Simulation summary

crystal & symmetry & functional & enthalpy of formation [eV per atom] \\
\hline
orthorhombic Ba4PdIn3 & Pmm2, no. 25 & r2SCAN & -0.53 \\
orthorhombic EuAl2Se4 & Cccm, no. 66 & r2SCAN & -1.44 \\